First-principles data

1. clean Ru(0001) surface, reaction Hf(NMe2)4 → C8H23HfN4* + H* (by C-H scission; Hf(NMe2)4 = tetrakis(dimethylamido)hafnium) at a full inhibitor layer of 1-hexene (bound by BuCHCH2 → C6H11* + ½ H2; 4.4 per nm²), 1.57 nm² cell, gas at 10 Pa: transition-state theory on r2SCAN+rVV10 (remark: not checked against measurements; the inhibitors move aside, over an unknown barrier; with estimated vibrations) Arrhenius activation energy of the reaction from the adsorbed state (250 °C) 2.22 eV, log10 of the prefactor of the reaction from the adsorbed state in s⁻¹ (250 °C) 8.6, log10 of the rate constant of the reaction from the adsorbed state in s⁻¹ (250 °C) -12.7, log10 of the reverse rate constant in s⁻¹ (250 °C) 5.2, log10 of the reaction probability per collision (250 °C) -25.9
2. clean Cu(100) surface, reaction Ru(EtCp)2 → C14H17Ru* + H* (by C-H scission; Ru(EtCp)2 = bis(ethylcyclopentadienyl)ruthenium) at a full inhibitor layer of (dimethylamino)trimethylsilane (bound by SiMe3(NMe2) → SiC5H14N* + ½ H2; 2.0 per nm²), 1.01 nm² cell, gas at 10 Pa: transition-state theory on r2SCAN+rVV10 (remark: not checked against measurements; crowded by its periodic images; with estimated vibrations) Arrhenius activation energy of the reaction from the adsorbed state (250 °C) 1.76 eV, log10 of the prefactor of the reaction from the adsorbed state in s⁻¹ (250 °C) 13.7, log10 of the rate constant of the reaction from the adsorbed state in s⁻¹ (250 °C) -3.3
3. adsorbate-free amorphous HfO2, reaction Ru(tmm)(CO)3 → Ru(tmm)(CO)2* + CO (Ru(tmm)(CO)3 = tricarbonyl(trimethylenemethane)ruthenium) at a full inhibitor layer of aniline (bound by aniline → C6H6N* + H*; 1.7 per nm²), less one molecule per cell,, 1.19 nm² cell, gas at 10 Pa: transition-state theory on ωB97M-V//r2SCAN+rVV10 (remark: not checked against measurements; one patch of a glass that a learned potential made; the reference layer relaxed to a lower form; with estimated vibrations) Arrhenius activation energy of the reaction from the adsorbed state (250 °C) 1.17 eV, log10 of the rate constant of the reaction from the adsorbed state in s⁻¹ (250 °C) 1.8, log10 of the reverse rate constant in s⁻¹ (250 °C) 8.2, Arrhenius activation energy of desorption of the gaseous product (250 °C) 0.33 eV, log10 of the rate constant of desorption of the gaseous product in s⁻¹ (250 °C) 11.8, log10 of the reaction probability per collision (250 °C) -5.7
4. clean W(110) surface, reaction SiH2(NEt2)2 → SiH(NEt2)2* + H* (SiH2(NEt2)2 = bis(diethylamino)silane) at a full inhibitor layer of aniline (bound by aniline → C6H6N* + ½ H2; 2.7 per nm²), 1.48 nm² cell, gas at 10 Pa: transition-state theory on optB88-vdW//r2SCAN+rVV10 (remark: not checked against measurements; from a constrained structure, not a true saddle; the top may be a constrained point on the way into the layer; with estimated vibrations) Arrhenius activation energy of the reaction from the adsorbed state (250 °C) 0.63 eV, log10 of the rate constant of the reaction from the adsorbed state in s⁻¹ (250 °C) 6.2, log10 of the reverse rate constant in s⁻¹ (250 °C) 10.5, log10 of the reaction probability per collision (250 °C) -3.9
5. non-crystalline SiO2 with 4.1 surface OH groups per square nanometer, reaction O-H* + Ir(MeCp)(chd) → O-Ir(chd)* + MeCpH (Ir(MeCp)(chd) = (1,3-cyclohexadiene)(methylcyclopentadienyl)iridium), 1.45 nm² cell, gas at 10 Pa: transition-state theory on rev-vdW-DF2//r2SCAN+rVV10 (remark: this method missed its lab check on sticking probabilities; a lower path may exist; one patch of a glass that a learned potential made; the slab has a lower form) Arrhenius activation energy of the reaction from the adsorbed state (250 °C) 1.64 eV, log10 of the rate constant of the reaction from the adsorbed state in s⁻¹ (250 °C) -2.6, log10 of the reverse rate constant in s⁻¹ (250 °C) 3.3, log10 of the reaction probability per collision (250 °C) -12.0
6. hydroxylated monoclinic ZrO2(-111), with 4.5 bridging OH per nm², carrying the product of O-H* + Mo(NMe2)4 → O-Mo(NMe2)3* + HNMe2, reaction Mo(NMe2)3* + H2 → MoH(NMe2)2* + HNMe2 (with further changes of bonds), 1.33 nm² cell, gas at 10 Pa: transition-state theory on rev-vdW-DF2//r2SCAN+rVV10 (remark: not checked against measurements; a barrierless path may exist; a bond of the adsorbed molecule is much longer than in the gas; includes a rearrangement of the surface; the precursor's own reaction is doubtful) Arrhenius activation energy of the reaction from the adsorbed state (250 °C) 0.97 eV, log10 of the rate constant of the reaction from the adsorbed state in s⁻¹ (250 °C) 3.7
7. a-Si3N4 with an areal density of 4.3 per nm² for NH2 and 4.3 per nm² for NH, reaction C2H2N3* + H2O → triazole + OH* at a full inhibitor layer of 1,2,4-triazole (bound by triazole + NH2* → C2H2N3* + NH3; 3.4 per nm²), 1.16 nm² cell, gas at 10 Pa: transition-state theory on r2SCAN+rVV10 (remark: this method missed its lab check on layers' densities and losses; a higher saddle may lie on the way; a lower path may exist; its edge-sharing tetrahedra may be unusually reactive; one patch of a glass that a learned potential made; the slab has a lower form) Arrhenius activation energy of the reaction from the adsorbed state (250 °C) 2.23 eV, log10 of the prefactor of the reaction from the adsorbed state in s⁻¹ (250 °C) 12.0, log10 of the rate constant of the reaction from the adsorbed state in s⁻¹ (250 °C) -9.5, log10 of the reverse rate constant in s⁻¹ (250 °C) -15.0, log10 of the reaction probability per collision (250 °C) -19.4
8. dimerized Ge(100)-(2×1) surface saturated with one H atom per dimer atom, reaction Ge-H* + MoOCl4 → Ge-Cl* + MoHOCl3, 1.28 nm² cell, gas at 10 Pa: transition-state theory on r2SCAN+rVV10 (remark: this method missed its lab check on sticking probabilities; an electron probably moves on adsorption) Arrhenius activation energy of the reaction from the adsorbed state (250 °C) 0.87 eV, log10 of the prefactor of the reaction from the adsorbed state in s⁻¹ (250 °C) 12.1, log10 of the rate constant of the reaction from the adsorbed state in s⁻¹ (250 °C) 3.7
9. AlN(0001), with NH2 on three in four of the top Al atoms and NH3 on the rest, carrying the product of N-H* + Ru(acac)3 → N-Ru(acac)2* + Hacac, reaction Ru(acac)2* + H2 → RuH(acac)* + Hacac, 1.00 nm² cell, gas at 10 Pa: transition-state theory on r2SCAN+rVV10 (remark: not checked against measurements; a lower path may exist; the polar slab has an unscreened field; the precursor's own reaction is doubtful) Arrhenius activation energy of the reaction from the adsorbed state (250 °C) 0.94 eV, log10 of the prefactor of the reaction from the adsorbed state in s⁻¹ (250 °C) 10.3, log10 of the rate constant of the reaction from the adsorbed state in s⁻¹ (250 °C) 1.3, log10 of the reaction probability per collision (250 °C) -12.1
10. dimerized Si(100)-(2×1) slab bearing one OH per dimer along one side of the row and one H per dimer along the other, reaction Si-H* + MoCl5 → Si-Cl* + MoHCl4 at a full inhibitor layer of (dimethylamino)trimethylsilane (bound by SiMe3(NMe2) + H* → SiC3H9* + C2H7N; 3.4 per nm²), 1.18 nm² cell, gas at 10 Pa: transition-state theory on r2SCAN+rVV10 (remark: not checked against measurements; from a constrained structure, not a true saddle; with estimated vibrations) Arrhenius activation energy of the reaction from the adsorbed state (400 °C) 3.84 eV, log10 of the prefactor of the reaction from the adsorbed state in s⁻¹ (400 °C) 12.5, log10 of the rate constant of the reaction from the adsorbed state in s⁻¹ (400 °C) -16.2, log10 of the reaction probability per collision (400 °C) -28.9
11. disordered RuO2 layer on Ru(0001), with 3.8 OH per nm² (a model of ruthenium's native oxide), reaction O-H* + Zr(NMe2)4 → O-Zr(NMe2)3* + HNMe2 (Zr(NMe2)4 = tetrakis(dimethylamido)zirconium), 1.57 nm² cell, gas at 10 Pa: transition-state theory on optB88-vdW//r2SCAN+rVV10 (remark: r2SCAN+rVV10 missed its lab check on sticking probabilities; includes a change of the surface's moments; includes a rearrangement of the surface; its electronic state is in doubt; one patch of a glass that a learned potential made) Arrhenius activation energy of the reaction from the adsorbed state (250 °C) 0.08 eV, log10 of the rate constant of the reaction from the adsorbed state in s⁻¹ (250 °C) 12.1
12. amorphous Si2N2O surface model with NH2, OH and NH groups at respective areal densities of 1.7, 3.4 and 3.4 nm⁻², reaction O-H* + Hf(NMe2)4 → O-Hf(NMe2)3* + HNMe2 (Hf(NMe2)4 = tetrakis(dimethylamido)hafnium) at a full inhibitor layer of (dimethylamino)trimethylsilane (bound by SiMe3(NMe2) + H* → SiC3H9* + C2H7N; 2.5 per nm²), less one molecule per cell,, 1.18 nm² cell, gas at 10 Pa: transition-state theory on ωB97M-V//r2SCAN+rVV10 (remark: not checked against measurements; its edge-sharing tetrahedra may be unusually reactive; one patch of a glass that a learned potential made; the slab has a lower form; with estimated vibrations) Arrhenius activation energy of the reaction from the adsorbed state (250 °C) 0.43 eV, log10 of the rate constant of the reaction from the adsorbed state in s⁻¹ (250 °C) 4.4, log10 of the reverse rate constant in s⁻¹ (250 °C) 4.6, log10 of the reaction probability per collision (250 °C) -6.8